Simulation summary

crystal & space group & case & method & remark & result & observed \\
\hline
orthorhombic Y$_2$Mo$_3$Si$_4$ & No. 62 & - & r²SCAN & - & magnetization M 0.0 Bohr magnetons per atom & - \\
C15 GdCo$_2$ & - & - & r²SCAN & - & maximum on-site magnetic moment 7.41 Bohr magnetons; magnetization 1.27 T; Fermi-level spin polarization magnitude 77 %; energy change from FM to the most stable non-FM ordering -119 meV per magnetic atom & saturation magnetisation = 0.65 T (293 K) \\
monoclinic Mn$_5$Ga & No. 12 & - & r²SCAN & - & volume per atom 15 Å^3/atom & - \\
orthorhombic Dy$_3$GaSe$_2$ & No. 71 & neutral vacant Se site (Vac$_{\mathrm{Se}}$), Se-rich conditions & r²SCAN & - & E$_{form}$ 5.0 eV & - \\
Y8MnTi4Sn3O28 & P2/m & - & r2SCANh & the magnetic order is undecided & maximum on-site magnetic moment 2.63 Bohr magnetons; magnetization 0.07 T & - \\
orthorhombic Sr$_2$ZrO$_4$ & No. 55 & (111) facet, atoms: as cut & G0W0 from r2SCAN, with the vacuum from r2SCAN & - & G0W0 ionization potential 6.96 eV; G0W0 electron affinity 1.22 eV & - \\
tetragonal SrLaFeO$_4$ & No. 107 & - & r2SCAN+U & - & magnetization M 0.0 Bohr magnetons per atom & - \\
CdIn2SnAs4 & I-42m & - & r2SCAN+rVV10 & - & density 5.63 g/cm3; decomposition energy (negative if stable) 1 meV per atom; cohesion energy 3.06 eV atom⁻¹; total density of states (TDOS) at E$_F$ 0.00 per eV per atom & - \\
Gd3MgO & Pm-3m & (100) surface & r²SCAN & - & specific surface energy 1.0 J/m^2 & - \\
monoclinic BaSiO$_3$ & No. 14 & (100) facet & G0W0 from r2SCAN, with the vacuum from r2SCAN & about 1.4 eV less on a face of like energy & E$_{vac}$ − E$_{CBM}$ (G0W0, most stable face) 0.63 eV; ionisation energy of the most stable surface (G₀W₀) 8.27 eV & - \\
rhombohedral Sn$_2$O$_3$ & No. 148 & H interstitial (H$_{\mathrm{i}}$) & r2SCAN+rVV10, against HSE06's band edges & relaxed again to a c axis 11% shorter than its try's & min(E$_T$ − E$_V$, E$_C$ − E$_T$) for the deepest defect level 1.33 eV; donor ionization energy ΔE$_D$ from the conduction band edge 1.33 eV; acceptor energy level E$_A$ measured from the top of the valence band 1.89 eV; H⁺ interstitial formation energy at the valence band edge -0.02 eV & - \\
monoclinic Gd$_2$MoO$_6$ & No. 15 & gap: HSE06, wavelength: 589, thickness: 500 & r2SCAN+U with independent particles and HSE06's gap, where absorption reaches 1 per μm & 0.45 eV above the gap & optical absorption edge taken at α = 1 μm⁻¹ 3.90 eV & - \\
monoclinic CaAl(HAsO$_4$)(AsO$_4$)·2H$_2$O & No. 4 & - & r2SCAN+rVV10 & - & magnetization M 0.0 Bohr magnetons per atom & - \\
FeCoNi3 & P4/mmm & - & r²SCAN & - & maximum on-site magnetic moment 3.17 Bohr magnetons; magnetization 1.51 T; Fermi-level spin polarization magnitude 52 %; energy change from FM to the most stable non-FM ordering 19 meV per magnetic atom & - \\
orthorhombic ZnMo$_2$Re$_2$S$_8$ & No. 44 & - & an optimally tuned hybrid with spin-orbit coupling & - & calculated band gap 1.6 eV & - \\
triclinic Hf$_7$N$_8$ & No. 2 & (1-20) facet & r²SCAN & - & specific surface energy 1.6 J/m^2 & - \\
Na3BS3 & C2/c & - & HSE & - & calculated smallest valence-to-conduction band separation at the same k-point 3.72 eV & - \\
triclinic Na$_2$Ni$_3$O$_5$ & No. 2 & (10-3) facet & r2SCAN+U+rVV10 & - & ionization potential 4.8 eV & - \\
rhombohedral Ge$_3$As$_2$Se$_6$ & No. 166 & - & optB86b-vdW & - & magnetization M 0.0 Bohr magnetons per atom & - \\
1T-PtSe2 & P-3m1 & - & vdW-DF-cx & - & E$_{form}$ -0.4 eV atom⁻¹ & - \\
BaCa2(AsO4)2 & R-3 & - & r²SCAN & - & magnetization M 0.0 Bohr magnetons per atom & - \\
monoclinic Fe$_8$Co$_2$Ga & No. 12 & (310) facet & r²SCAN & - & work function Φ 4.1 eV & - \\
orthorhombic Sc$_3$CuO & No. 63 & - & r²SCAN & - & E$_{form}$ -1.4 eV atom⁻¹ & - \\
monoclinic Ba$_2$Bi$_2$O$_5$ & No. 14 & - & derived from a search for surface states (r2SCAN) & - & semilocal E$_g$(surface)/E$_g$(bulk) 100 % & - \\